Relaxed structures from a DFT study of the reaction O-Co(C5H5)* + H2 → O-CoH* + CpH (co-reactant's ligand exchange; following O-H* + CoCp2 → O-Co(C5H5)* + CpH; the grafted Co is bonded to one O and one OH of the surface) on α-cristobalite SiO2(101) with 4.9 single silanols per nm²

They can include metastable forms and reference structures, such as a clean host or a free molecule. Learned potentials proposed many of the starting structures, and made any amorphous part.

A slab (C5CoH22O64Si32, net moment 1 μB), relaxed in r2SCAN+rVV10 with the first 40 atoms held:
124
Lattice="12.8567 0 0 -2.0524 12.6918 0 0 0 25" pbc="T T F"
H 7.08 2.814 6
H 3.353 5.987 6
H -0.375 9.16 6
H 8.755 12.333 6
H 1.73 0.184 6.474
H 10.859 3.357 6.474
H 7.132 6.53 6.474
H 3.405 9.703 6.474
O 5.86 1.102 7.332
O 2.133 4.275 7.332
O 11.262 7.448 7.332
O 7.535 10.621 7.332
Si 6.589 2.542 7.355
Si 2.862 5.715 7.355
Si -0.866 8.888 7.355
Si 8.264 12.061 7.355
Si 2.254 0.294 7.843
O 9.266 0.518 7.774
Si 11.383 3.467 7.843
O 5.539 3.691 7.774
Si 7.656 6.64 7.843
O 1.812 6.864 7.774
Si 3.929 9.813 7.843
O 10.942 10.037 7.774
O 0 2.816 7.898
O 9.129 5.989 7.898
O 5.402 9.162 7.898
O 1.675 12.335 7.898
Si 5.232 0.017 8.345
O 2.383 1.84 8.29
Si 1.505 3.19 8.345
O 11.512 5.013 8.29
Si 10.634 6.363 8.345
O 7.785 8.186 8.29
Si 6.907 9.536 8.345
O 4.058 11.358 8.29
O 7.806 2.577 8.414
O 4.078 5.75 8.414
O 0.351 8.923 8.414
O 9.48 12.096 8.414
Si 9.103 1.717 8.857
O 10.406 2.673 8.866
Si 5.377 4.893 8.858
O 6.681 5.846 8.864
Si 1.65 8.068 8.858
O 2.958 9.016 8.862
Si 10.781 11.237 8.855
O -0.778 12.198 8.862
O 5.257 0.682 9.807
O 1.515 3.822 9.83
O 10.638 6.991 9.83
O 6.942 10.18 9.819
O 8.906 1.145 10.361
O 5.18 4.349 10.37
O 1.453 7.532 10.369
O 10.6 10.661 10.353
Si 4.537 0.423 11.222
O -0.006 2.206 11.247
O 5.473 8.503 11.217
Si 6.25 9.925 11.243
O 1.717 11.698 11.171
Si 0.821 3.6 11.265
O 9.163 5.345 11.262
Si 9.954 6.762 11.268
O 3.53 1.646 11.53
O 5.208 11.127 11.541
O -0.164 4.839 11.585
O 8.942 7.98 11.591
Si 9.344 1.347 11.909
Si 5.607 4.546 11.921
Si 1.896 7.777 11.912
Si 11.069 10.89 11.892
O 10.816 0.763 12.191
O 7.082 3.958 12.194
O 3.366 7.155 12.168
O -0.317 10.312 12.171
O -1.713 12.466 12.241
O 5.719 0.472 12.338
O 9.427 2.912 12.295
O 5.706 6.109 12.332
O 2.028 9.329 12.308
Si 12.369 1.147 12.386
O 1.967 3.588 12.409
Si 8.636 4.314 12.407
O 11.106 6.787 12.404
Si 4.915 7.513 12.383
O 7.393 9.971 12.386
Si 1.233 10.748 12.427
Si 3.294 2.713 12.727
Si -0.409 5.949 12.742
Si 8.724 9.111 12.734
Si 4.948 12.255 12.664
O 8.289 0.521 12.838
O 4.549 3.733 12.84
O 0.837 6.971 12.84
O 9.995 10.103 12.824
O 5.162 8.281 13.812
O 1.537 11.543 13.765
O -0.228 1.819 13.851
O 8.893 4.998 13.865
O 4.534 11.423 14.043
H 3.243 0.964 14.116
O 2.979 1.902 14.103
H 6.072 8.239 14.142
H 4.789 10.486 14.061
H 0.69 1.78 14.155
H 9.808 4.972 14.178
O -0.742 5.207 14.156
O 8.362 8.392 14.153
H -0.358 4.336 14.303
H 8.74 7.522 14.32
Co 2.804 11.665 15.145
H 2.168 7.735 15.324
H 2.868 7.98 15.271
H 4.589 1.52 16.449
H 0.504 12.439 16.518
C 4.674 0.463 16.641
H 6.868 0.134 16.746
C 1.548 12.216 16.682
C 3.816 12.422 16.805
C 2.088 10.913 16.942
H 1.521 9.998 17.013
C 3.49 11.036 17.012
H 4.197 10.235 17.169

A slab (C5CoH22O64Si32, net moment 1 μB), relaxed in r2SCAN+rVV10 with the first 40 atoms held:
124
Lattice="12.8567 0 0 -2.0524 12.6918 0 0 0 25" pbc="T T F"
H 7.08 2.814 6
H 3.353 5.987 6
H -0.375 9.16 6
H 8.755 12.333 6
H 1.73 0.184 6.474
H 10.859 3.357 6.474
H 7.132 6.53 6.474
H 3.405 9.703 6.474
O 5.86 1.102 7.332
O 2.133 4.275 7.332
O 11.262 7.448 7.332
O 7.535 10.621 7.332
Si 6.589 2.542 7.355
Si 2.862 5.715 7.355
Si -0.866 8.888 7.355
Si 8.264 12.061 7.355
Si 2.254 0.294 7.843
O 9.266 0.518 7.774
Si 11.383 3.467 7.843
O 5.539 3.691 7.774
Si 7.656 6.64 7.843
O 1.812 6.864 7.774
Si 3.929 9.813 7.843
O 10.942 10.037 7.774
O 0 2.816 7.898
O 9.129 5.989 7.898
O 5.402 9.162 7.898
O 1.675 12.335 7.898
Si 5.232 0.017 8.345
O 2.383 1.84 8.29
Si 1.505 3.19 8.345
O 11.512 5.013 8.29
Si 10.634 6.363 8.345
O 7.785 8.186 8.29
Si 6.907 9.536 8.345
O 4.058 11.358 8.29
O 7.806 2.577 8.414
O 4.078 5.75 8.414
O 0.351 8.923 8.414
O 9.48 12.096 8.414
Si 9.105 1.719 8.853
O 10.406 2.675 8.864
Si 5.377 4.89 8.854
O 6.678 5.848 8.864
Si 1.652 8.067 8.858
O 2.956 9.019 8.862
Si 10.781 11.238 8.854
O -0.778 12.198 8.862
O 5.271 0.694 9.8
O 1.514 3.822 9.831
O 10.645 7.001 9.826
O 6.904 10.173 9.83
O 5.182 4.304 10.347
O 10.593 10.659 10.35
O 8.918 1.146 10.356
O 1.476 7.515 10.368
O 1.699 11.715 11.119
Si 4.527 0.437 11.202
O -0.013 2.23 11.264
Si 0.832 3.614 11.275
O 9.147 5.378 11.251
Si 9.954 6.784 11.262
O 5.448 8.536 11.286
Si 6.233 9.95 11.275
O 3.514 1.655 11.498
O -0.137 4.867 11.597
O 8.953 8.012 11.58
O 5.214 11.164 11.608
Si 9.364 1.38 11.896
Si 5.618 4.516 11.893
Si 1.911 7.785 11.909
Si 11.07 10.9 11.883
O 10.823 0.77 12.197
O 7.098 3.936 12.169
O 3.366 7.158 12.226
O -0.317 10.319 12.158
O -1.703 12.477 12.218
O 5.692 0.49 12.334
O 9.472 2.949 12.254
O 5.713 6.086 12.251
O 2.034 9.348 12.259
Si 12.377 1.155 12.393
O 1.978 3.587 12.419
Si 8.643 4.327 12.386
O 11.104 6.8 12.4
Si 4.93 7.484 12.417
O 7.401 9.994 12.398
Si 1.235 10.763 12.377
Si 3.304 2.7 12.721
Si -0.403 5.977 12.747
Si 8.731 9.131 12.732
Si 4.947 12.332 12.691
O 8.289 0.598 12.834
O 4.566 3.712 12.826
O 10.003 10.123 12.831
O 0.836 7.011 12.85
O 1.589 11.571 13.702
O -0.215 1.795 13.868
O 8.888 5.001 13.851
O 5.229 8.117 13.889
H 3.275 0.923 14.074
O 3.011 1.862 14.082
O 8.378 8.398 14.148
O 4.569 11.623 14.147
H 0.703 1.749 14.172
H 9.798 4.959 14.177
O -0.741 5.252 14.167
H 6.16 8.102 14.155
H 8.778 7.538 14.314
H -0.284 4.43 14.372
H 5.206 10.97 14.461
H 2.616 5.456 14.563
Co 2.779 10.972 15.031
H 2.823 5.183 15.223
H 2.734 8.127 15.373
H 0.5 9.585 15.804
C 2.669 9.057 15.915
C 1.494 9.828 16.148
H 4.793 9.496 16.379
C 3.755 9.791 16.44
C 1.858 11.008 16.884
C 3.256 10.988 17.064
H 1.183 11.79 17.195
H 3.85 11.745 17.552

A slab (C5CoH22O64Si32, net moment 1 μB), relaxed in r2SCAN+rVV10 with the first 40 atoms held:
124
Lattice="12.8567 0 0 -2.0524 12.6918 0 0 0 25" pbc="T T F"
H 7.08 2.814 6
H 3.353 5.987 6
H -0.375 9.16 6
H 8.755 12.333 6
H 1.73 0.184 6.474
H 10.859 3.357 6.474
H 7.132 6.53 6.474
H 3.405 9.703 6.474
O 5.86 1.102 7.332
O 2.133 4.275 7.332
O 11.262 7.448 7.332
O 7.535 10.621 7.332
Si 6.589 2.542 7.355
Si 2.862 5.715 7.355
Si -0.866 8.888 7.355
Si 8.264 12.061 7.355
Si 2.254 0.294 7.843
O 9.266 0.518 7.774
Si 11.383 3.467 7.843
O 5.539 3.691 7.774
Si 7.656 6.64 7.843
O 1.812 6.864 7.774
Si 3.929 9.813 7.843
O 10.942 10.037 7.774
O 0 2.816 7.898
O 9.129 5.989 7.898
O 5.402 9.162 7.898
O 1.675 12.335 7.898
Si 5.232 0.017 8.345
O 2.383 1.84 8.29
Si 1.505 3.19 8.345
O 11.512 5.013 8.29
Si 10.634 6.363 8.345
O 7.785 8.186 8.29
Si 6.907 9.536 8.345
O 4.058 11.358 8.29
O 7.806 2.577 8.414
O 4.078 5.75 8.414
O 0.351 8.923 8.414
O 9.48 12.096 8.414
Si 9.104 1.719 8.853
O 10.406 2.675 8.864
Si 5.376 4.89 8.855
O 6.679 5.847 8.864
Si 1.652 8.067 8.859
O 2.957 9.018 8.862
Si 10.781 11.238 8.854
O -0.778 12.197 8.862
O 5.271 0.691 9.801
O 1.52 3.821 9.831
O 10.644 6.999 9.827
O 6.911 10.172 9.829
O 8.914 1.148 10.357
O 5.179 4.313 10.351
O 1.47 7.522 10.371
O 10.59 10.664 10.352
O 1.708 11.704 11.123
Si 4.53 0.429 11.204
O 9.144 5.372 11.25
O -0.01 2.219 11.253
Si 0.832 3.605 11.27
Si 9.953 6.777 11.262
O 5.451 8.529 11.277
Si 6.237 9.943 11.271
O 3.514 1.647 11.5
O -0.142 4.854 11.588
O 8.952 8.005 11.582
O 5.216 11.157 11.596
Si 9.358 1.377 11.898
Si 5.611 4.519 11.899
Si 1.904 7.781 11.915
Si 11.066 10.9 11.886
O 10.82 0.772 12.193
O 7.091 3.937 12.172
O 3.363 7.157 12.216
O -0.32 10.319 12.155
O -1.708 12.475 12.233
O 5.696 0.485 12.335
O 9.463 2.945 12.263
O 5.708 6.087 12.27
O 2.026 9.341 12.283
Si 12.373 1.156 12.389
O 1.973 3.577 12.42
Si 8.636 4.326 12.388
O 11.103 6.789 12.401
Si 4.923 7.488 12.415
O 7.399 9.986 12.399
Si 1.232 10.76 12.383
Si 3.301 2.693 12.721
Si -0.404 5.961 12.742
Si 8.73 9.124 12.735
Si 4.948 12.318 12.685
O 8.287 0.589 12.834
O 4.559 3.712 12.828
O 0.832 6.996 12.849
O 10 10.118 12.832
O 1.57 11.58 13.704
O -0.222 1.817 13.857
O 8.881 5.006 13.85
O 5.215 8.145 13.88
H 3.262 0.911 14.068
O 3.011 1.854 14.083
O 4.567 11.584 14.127
H 0.691 1.759 14.171
H 9.789 4.962 14.179
O -0.736 5.217 14.155
H 6.142 8.114 14.158
O 8.38 8.391 14.151
H -0.345 4.35 14.305
H 8.77 7.524 14.31
H 5.139 10.846 14.373
Co 2.763 11.073 15.067
H 2.334 8.31 15.631
H -0.405 6.993 16.139
C 2.455 9.272 16.105
H 0.378 10.107 16.112
H 4.65 9.417 16.381
C 1.42 10.223 16.368
C 3.673 9.865 16.494
H -0.208 7.447 16.694
C 2.005 11.377 16.986
C 3.397 11.165 17.051
H 1.478 12.268 17.289
H 4.132 11.864 17.421

A slab (C5CoH22O64Si32, net moment 3 μB), relaxed in r2SCAN+rVV10 with the first 40 atoms held:
124
Lattice="12.8567 0 0 -2.0524 12.6918 0 0 0 25" pbc="T T F"
H 7.08 2.814 6
H 3.353 5.987 6
H -0.375 9.16 6
H 8.755 12.333 6
H 1.73 0.184 6.474
H 10.859 3.357 6.474
H 7.132 6.53 6.474
H 3.405 9.703 6.474
O 5.86 1.102 7.332
O 2.133 4.275 7.332
O 11.262 7.448 7.332
O 7.535 10.621 7.332
Si 6.589 2.542 7.355
Si 2.862 5.715 7.355
Si -0.866 8.888 7.355
Si 8.264 12.061 7.355
Si 2.254 0.294 7.843
O 9.266 0.518 7.774
Si 11.383 3.467 7.843
O 5.539 3.691 7.774
Si 7.656 6.64 7.843
O 1.812 6.864 7.774
Si 3.929 9.813 7.843
O 10.942 10.037 7.774
O 0 2.816 7.898
O 9.129 5.989 7.898
O 5.402 9.162 7.898
O 1.675 12.335 7.898
Si 5.232 0.017 8.345
O 2.383 1.84 8.29
Si 1.505 3.19 8.345
O 11.512 5.013 8.29
Si 10.634 6.363 8.345
O 7.785 8.186 8.29
Si 6.907 9.536 8.345
O 4.058 11.358 8.29
O 7.806 2.577 8.414
O 4.078 5.75 8.414
O 0.351 8.923 8.414
O 9.48 12.096 8.414
Si 9.105 1.72 8.851
O 10.407 2.676 8.864
Si 5.376 4.89 8.855
O 6.679 5.847 8.864
Si 1.652 8.068 8.86
O 2.957 9.018 8.862
Si 10.779 11.238 8.852
O -0.777 12.194 8.863
O 5.276 0.671 9.812
O 1.521 3.825 9.829
O 10.642 7.001 9.826
O 6.917 10.17 9.829
O 10.568 10.666 10.347
O 8.919 1.142 10.351
O 5.181 4.307 10.351
O 1.47 7.534 10.376
O 1.716 11.687 11.148
Si 4.545 0.409 11.221
O 0.015 2.204 11.247
O 9.147 5.371 11.249
Si 0.842 3.598 11.271
Si 9.957 6.774 11.264
O 5.459 8.52 11.27
Si 6.242 9.936 11.268
O 3.532 1.629 11.516
O -0.143 4.835 11.6
O 8.957 8 11.593
O 5.224 11.151 11.594
Si 9.376 1.375 11.887
Si 5.621 4.51 11.898
Si 1.907 7.774 11.923
Si 11.057 10.89 11.877
O -0.335 10.281 12.114
O 10.836 0.764 12.177
O 9.482 2.943 12.246
O 7.101 3.926 12.165
O 3.372 7.156 12.207
O -1.694 12.461 12.236
O 5.715 6.078 12.267
O 2.02 9.331 12.319
O 5.701 0.445 12.365
Si 12.389 1.145 12.384
O 1.991 3.576 12.411
Si 8.647 4.318 12.384
O 11.112 6.781 12.396
Si 4.932 7.48 12.409
O 7.399 9.98 12.401
Si 1.201 10.739 12.387
Si 3.312 2.687 12.725
Si -0.402 5.949 12.749
Si 8.729 9.121 12.742
Si 4.978 12.304 12.697
O 8.304 0.593 12.824
O 4.573 3.701 12.831
O 0.843 6.974 12.85
O 9.999 10.115 12.836
O 1.467 11.551 13.734
O -0.216 1.809 13.851
O 8.891 4.983 13.851
O 5.225 8.137 13.873
H 3.215 0.906 14.067
O 3.008 1.859 14.091
O 4.645 11.576 14.149
H 0.695 1.757 14.173
H 9.802 4.951 14.173
O -0.741 5.215 14.165
H 6.149 8.097 14.158
O 8.37 8.404 14.162
H -0.351 4.348 14.32
H 8.823 7.582 14.377
H 5.226 10.846 14.399
H -1.224 8.61 14.719
Co 2.709 11.064 15.06
H -1.086 8.081 15.225
H 2.09 8.258 15.734
C 2.299 9.206 16.207
H 4.525 9.22 16.298
C 3.592 9.728 16.489
H 0.272 10.07 16.525
C 1.341 10.15 16.652
C 3.423 11.013 17.086
C 2.029 11.274 17.171
H 4.211 11.669 17.425
H 1.575 12.17 17.567

A slab (C5CoH20O64Si32, net moment 3 μB), relaxed in r2SCAN+rVV10 with the first 40 atoms held:
122
Lattice="12.8567 0 0 -2.0524 12.6918 0 0 0 25" pbc="T T F"
H 7.08 2.814 6
H 3.353 5.987 6
H -0.375 9.16 6
H 8.755 12.333 6
H 1.73 0.184 6.474
H 10.859 3.357 6.474
H 7.132 6.53 6.474
H 3.405 9.703 6.474
O 5.86 1.102 7.332
O 2.133 4.275 7.332
O 11.262 7.448 7.332
O 7.535 10.621 7.332
Si 6.589 2.542 7.355
Si 2.862 5.715 7.355
Si -0.866 8.888 7.355
Si 8.264 12.061 7.355
Si 2.254 0.294 7.843
O 9.266 0.518 7.774
Si 11.383 3.467 7.843
O 5.539 3.691 7.774
Si 7.656 6.64 7.843
O 1.812 6.864 7.774
Si 3.929 9.813 7.843
O 10.942 10.037 7.774
O 0 2.816 7.898
O 9.129 5.989 7.898
O 5.402 9.162 7.898
O 1.675 12.335 7.898
Si 5.232 0.017 8.345
O 2.383 1.84 8.29
Si 1.505 3.19 8.345
O 11.512 5.013 8.29
Si 10.634 6.363 8.345
O 7.785 8.186 8.29
Si 6.907 9.536 8.345
O 4.058 11.358 8.29
O 7.806 2.577 8.414
O 4.078 5.75 8.414
O 0.351 8.923 8.414
O 9.48 12.096 8.414
Si 10.779 11.24 8.846
Si 9.106 1.718 8.856
O 10.408 2.675 8.864
Si 5.376 4.892 8.856
O 6.68 5.846 8.865
Si 1.648 8.066 8.853
O 2.954 9.017 8.865
O -0.773 12.192 8.865
O 5.273 0.651 9.824
O 1.542 3.834 9.823
O 10.64 6.995 9.831
O 6.939 10.157 9.832
O 10.566 10.669 10.338
O 8.931 1.139 10.356
O 5.173 4.333 10.359
O 1.425 7.51 10.353
O 0.1 2.151 11.22
Si 4.621 0.394 11.27
Si 0.878 3.57 11.263
O 9.217 5.34 11.289
Si 9.996 6.759 11.29
O 5.479 8.521 11.291
Si 6.291 9.924 11.286
O 1.811 11.659 11.266
O 3.586 1.593 11.589
O -0.144 4.769 11.61
O 8.989 7.968 11.649
O 5.286 11.147 11.607
Si -1.754 10.867 11.85
Si 9.421 1.347 11.889
Si 5.658 4.517 11.896
Si 1.937 7.69 11.878
O 3.405 7.046 12.042
O -0.289 10.22 12.017
O 10.898 0.741 12.127
O 7.131 3.896 12.096
O -1.617 12.43 12.246
O 9.519 2.912 12.265
O 5.764 6.074 12.315
O 2.071 9.241 12.313
O 5.785 0.435 12.394
Si 12.447 1.11 12.359
O 2.033 3.575 12.396
Si 8.668 4.281 12.393
O 11.183 6.773 12.393
Si 4.93 7.453 12.385
O 7.452 9.93 12.41
Si 1.237 10.632 12.389
Si 3.355 2.707 12.741
O 4.619 3.708 12.842
Si -0.364 5.895 12.752
O 0.906 6.894 12.845
Si 8.798 9.111 12.789
O 10.067 10.113 12.833
Si 5.056 12.265 12.758
O 8.389 0.551 12.85
O -0.178 1.794 13.825
O 1.389 11.317 13.841
O 8.794 4.916 13.88
O 5.138 8.051 13.882
H 5.018 8.996 14.029
H 0.74 1.791 14.134
O 3.017 1.944 14.146
H 3.338 1.035 14.209
H 9.68 5.088 14.219
O -0.68 5.189 14.184
O 4.796 11.51 14.181
H -0.418 4.268 14.291
O 8.707 8.485 14.277
H 3.868 11.508 14.443
H 7.991 7.87 14.46
H -1.281 8.363 14.452
C -0.857 8.825 15.33
Co 0.577 10.566 15.297
H 1.015 7.668 15.654
H 10.545 10.454 15.737
C 0.357 8.466 15.965
C -1.397 9.947 16.004
C 0.576 9.367 17.044
C -0.516 10.29 17.071
H 1.407 9.344 17.732
H -0.664 11.08 17.791

A slab (CoH16O64Si32, net moment 1 μB), relaxed in r2SCAN+rVV10 with the first 40 atoms held:
113
Lattice="12.8567 0 0 -2.0524 12.6918 0 0 0 25" pbc="T T F"
H 7.08 2.814 6
H 3.353 5.987 6
H -0.375 9.16 6
H 8.755 12.333 6
H 1.73 0.184 6.474
H 10.859 3.357 6.474
H 7.132 6.53 6.474
H 3.405 9.703 6.474
O 5.86 1.102 7.332
O 2.133 4.275 7.332
O 11.262 7.448 7.332
O 7.535 10.621 7.332
Si 6.589 2.542 7.355
Si 2.862 5.715 7.355
Si -0.866 8.888 7.355
Si 8.264 12.061 7.355
Si 2.254 0.294 7.843
O 9.266 0.518 7.774
Si 11.383 3.467 7.843
O 5.539 3.691 7.774
Si 7.656 6.64 7.843
O 1.812 6.864 7.774
Si 3.929 9.813 7.843
O 10.942 10.037 7.774
O 0 2.816 7.898
O 9.129 5.989 7.898
O 5.402 9.162 7.898
O 1.675 12.335 7.898
Si 5.232 0.017 8.345
O 2.383 1.84 8.29
Si 1.505 3.19 8.345
O 11.512 5.013 8.29
Si 10.634 6.363 8.345
O 7.785 8.186 8.29
Si 6.907 9.536 8.345
O 4.058 11.358 8.29
O 7.806 2.577 8.414
O 4.078 5.75 8.414
O 0.351 8.923 8.414
O 9.48 12.096 8.414
Si 9.109 1.723 8.842
O 10.408 2.679 8.865
Si 5.376 4.891 8.858
O 6.679 5.846 8.864
Si 1.65 8.066 8.863
O 2.956 9.017 8.861
Si 10.774 11.236 8.852
O -0.776 12.188 8.864
O 5.292 0.621 9.847
O 1.521 3.829 9.824
O 10.651 7.007 9.822
O 6.935 10.161 9.831
O 8.929 1.145 10.339
O 10.511 10.671 10.339
O 5.181 4.316 10.358
O 1.461 7.526 10.374
Si 4.543 0.34 11.246
O 0.058 2.166 11.235
O 9.142 5.375 11.22
O 5.464 8.493 11.246
O 1.703 11.632 11.162
Si 0.852 3.579 11.266
Si 9.963 6.772 11.256
Si 6.264 9.896 11.265
O 3.569 1.58 11.568
O -0.161 4.788 11.606
O 8.96 7.992 11.589
O 5.259 11.128 11.593
Si 9.407 1.403 11.861
Si 5.626 4.508 11.907
Si 1.89 7.75 11.928
Si 11.02 10.864 11.865
O -0.384 10.211 12.021
O 10.852 0.77 12.16
O 9.51 2.966 12.222
O 7.112 3.926 12.156
O 3.368 7.153 12.186
O -1.693 12.428 12.244
O 5.708 6.071 12.3
O 1.967 9.301 12.346
Si 12.412 1.125 12.38
O 2.02 3.572 12.384
Si 8.656 4.33 12.367
O 11.112 6.761 12.391
Si 4.924 7.478 12.406
O 7.394 9.943 12.418
Si 1.12 10.689 12.387
O 5.669 0.292 12.459
Si 3.322 2.677 12.741
Si -0.414 5.911 12.75
Si 5.063 12.277 12.69
O 8.306 0.645 12.786
O 4.594 3.676 12.838
O 0.845 6.915 12.843
Si 8.729 9.088 12.76
O 9.977 10.105 12.846
O 1.214 11.538 13.741
O -0.208 1.803 13.841
O 8.905 5.002 13.829
O 5.207 8.182 13.849
H 3.101 0.927 14.119
O 2.981 1.893 14.123
H 0.693 1.751 14.188
H 9.814 4.957 14.158
O -0.784 5.188 14.162
H 6.105 8.078 14.193
O 8.382 8.35 14.168
O 4.858 11.6 14.204
H 8.793 7.498 14.348
Co 2.93 11.624 14.332
H -0.368 4.342 14.359
H 5.235 10.73 14.4
H 2.835 10.645 15.406

A slab (CoH16O64Si32, net moment 1 μB), relaxed in r2SCAN+rVV10 with the first 40 atoms held:
113
Lattice="12.8567 0 0 -2.0524 12.6918 0 0 0 25" pbc="T T F"
H 7.08 2.814 6
H 3.353 5.987 6
H -0.375 9.16 6
H 8.755 12.333 6
H 1.73 0.184 6.474
H 10.859 3.357 6.474
H 7.132 6.53 6.474
H 3.405 9.703 6.474
O 5.86 1.102 7.332
O 2.133 4.275 7.332
O 11.262 7.448 7.332
O 7.535 10.621 7.332
Si 6.589 2.542 7.355
Si 2.862 5.715 7.355
Si -0.866 8.888 7.355
Si 8.264 12.061 7.355
Si 2.254 0.294 7.843
O 9.266 0.518 7.774
Si 11.383 3.467 7.843
O 5.539 3.691 7.774
Si 7.656 6.64 7.843
O 1.812 6.864 7.774
Si 3.929 9.813 7.843
O 10.942 10.037 7.774
O 0 2.816 7.898
O 9.129 5.989 7.898
O 5.402 9.162 7.898
O 1.675 12.335 7.898
Si 5.232 0.017 8.345
O 2.383 1.84 8.29
Si 1.505 3.19 8.345
O 11.512 5.013 8.29
Si 10.634 6.363 8.345
O 7.785 8.186 8.29
Si 6.907 9.536 8.345
O 4.058 11.358 8.29
O 7.806 2.577 8.414
O 4.078 5.75 8.414
O 0.351 8.923 8.414
O 9.48 12.096 8.414
Si 9.11 1.724 8.842
O 10.409 2.678 8.864
Si 5.375 4.892 8.859
O 6.679 5.845 8.865
Si 1.645 8.065 8.856
O 2.957 9.011 8.864
Si 10.776 11.237 8.851
O -0.774 12.19 8.863
O 1.542 3.836 9.819
O 10.65 7.008 9.821
O 6.946 10.128 9.848
O 5.302 0.612 9.851
O 8.933 1.153 10.342
O 10.53 10.678 10.341
O 5.17 4.333 10.365
O 1.401 7.509 10.352
O 0.094 2.139 11.197
O 9.157 5.364 11.215
O 1.768 11.578 11.172
Si 4.579 0.302 11.258
Si 0.876 3.556 11.256
Si 9.979 6.76 11.263
O 5.501 8.467 11.302
Si 6.317 9.864 11.304
O 3.584 1.522 11.595
O -0.153 4.744 11.608
O 8.982 7.975 11.622
O 5.318 11.103 11.627
Si 9.432 1.408 11.858
Si 5.625 4.494 11.913
Si 1.874 7.688 11.891
Si 11.058 10.868 11.86
O 3.349 7.044 12.045
O -0.347 10.202 12.001
O 10.881 0.772 12.134
O 7.117 3.914 12.124
O 9.525 2.968 12.236
O -1.648 12.432 12.247
O 1.989 9.228 12.342
Si 12.441 1.12 12.357
O 2.043 3.537 12.375
Si 8.655 4.327 12.359
O 5.687 6.046 12.368
O 11.139 6.725 12.384
Si 4.87 7.441 12.387
Si 1.166 10.632 12.385
O 5.711 0.265 12.466
O 7.441 9.893 12.458
Si 3.337 2.638 12.747
Si 5.111 12.267 12.704
O 8.347 0.643 12.794
O 4.612 3.634 12.84
Si -0.405 5.861 12.756
O 0.862 6.859 12.846
Si 8.803 9.071 12.809
O 10.015 10.132 12.844
O -0.189 1.83 13.807
O 8.843 5.011 13.823
O 5.026 8.218 13.811
O 1.275 11.455 13.753
O 2.987 1.877 14.14
H 3.13 0.916 14.158
H 0.707 1.769 14.169
O -0.758 5.127 14.164
H 9.747 5.052 14.166
O 4.912 11.611 14.229
H -0.451 4.22 14.28
H 8.438 7.446 14.299
O 8.7 8.371 14.258
Co 2.989 11.55 14.339
H 5.38 10.798 14.463
H 4.528 7.895 14.566
H 2.919 10.537 15.388

A slab (CoH16O64Si32, net moment 1 μB), relaxed in r2SCAN+rVV10 with the first 40 atoms held:
113
Lattice="12.8567 0 0 -2.0524 12.6918 0 0 0 25" pbc="T T F"
H 7.08 2.814 6
H 3.353 5.987 6
H -0.375 9.16 6
H 8.755 12.333 6
H 1.73 0.184 6.474
H 10.859 3.357 6.474
H 7.132 6.53 6.474
H 3.405 9.703 6.474
O 5.86 1.102 7.332
O 2.133 4.275 7.332
O 11.262 7.448 7.332
O 7.535 10.621 7.332
Si 6.589 2.542 7.355
Si 2.862 5.715 7.355
Si -0.866 8.888 7.355
Si 8.264 12.061 7.355
Si 2.254 0.294 7.843
O 9.266 0.518 7.774
Si 11.383 3.467 7.843
O 5.539 3.691 7.774
Si 7.656 6.64 7.843
O 1.812 6.864 7.774
Si 3.929 9.813 7.843
O 10.942 10.037 7.774
O 0 2.816 7.898
O 9.129 5.989 7.898
O 5.402 9.162 7.898
O 1.675 12.335 7.898
Si 5.232 0.017 8.345
O 2.383 1.84 8.29
Si 1.505 3.19 8.345
O 11.512 5.013 8.29
Si 10.634 6.363 8.345
O 7.785 8.186 8.29
Si 6.907 9.536 8.345
O 4.058 11.358 8.29
O 7.806 2.577 8.414
O 4.078 5.75 8.414
O 0.351 8.923 8.414
O 9.48 12.096 8.414
Si 9.109 1.723 8.841
O 10.408 2.679 8.864
Si 5.376 4.891 8.858
O 6.679 5.846 8.864
Si 1.65 8.066 8.863
O 2.956 9.018 8.861
Si 10.774 11.236 8.852
O -0.776 12.189 8.864
O 5.291 0.622 9.847
O 1.521 3.831 9.823
O 10.651 7.008 9.822
O 6.932 10.16 9.832
O 8.931 1.144 10.338
O 10.513 10.672 10.339
O 5.183 4.313 10.356
O 1.461 7.524 10.373
Si 4.543 0.342 11.247
O 0.059 2.168 11.235
O 9.139 5.38 11.221
O 1.703 11.634 11.164
Si 0.852 3.582 11.266
Si 9.963 6.774 11.255
O 5.461 8.498 11.252
Si 6.263 9.899 11.269
O 3.568 1.581 11.569
O -0.162 4.79 11.606
O 8.962 7.997 11.589
O 5.262 11.133 11.6
Si 9.411 1.406 11.858
Si 5.628 4.507 11.905
Si 1.892 7.747 11.926
Si 11.022 10.866 11.865
O -0.381 10.212 12.021
O 10.855 0.771 12.16
O 9.515 2.97 12.213
O 7.114 3.924 12.155
O 3.369 7.148 12.185
O -1.689 12.431 12.241
O 5.712 6.071 12.294
O 1.971 9.299 12.34
Si 12.414 1.127 12.38
O 2.021 3.576 12.383
Si 8.658 4.331 12.366
O 11.112 6.762 12.391
Si 4.924 7.475 12.408
O 7.396 9.944 12.42
Si 1.124 10.687 12.387
O 5.67 0.298 12.458
Si 3.322 2.68 12.741
Si -0.414 5.913 12.749
Si 5.064 12.286 12.693
O 8.308 0.654 12.785
O 4.596 3.677 12.836
O 0.845 6.916 12.842
Si 8.731 9.091 12.761
O 9.978 10.11 12.846
O 1.221 11.528 13.745
O -0.205 1.802 13.842
O 8.907 4.997 13.83
O 5.206 8.169 13.854
H 3.108 0.935 14.127
O 2.978 1.899 14.124
H 0.699 1.754 14.185
H 9.818 4.953 14.156
O -0.785 5.191 14.162
H 6.104 8.068 14.198
O 8.387 8.354 14.17
O 4.858 11.622 14.212
Co 2.932 11.628 14.344
H -0.362 4.35 14.365
H 8.81 7.509 14.357
H 5.259 10.769 14.43
H 2.85 10.653 15.423
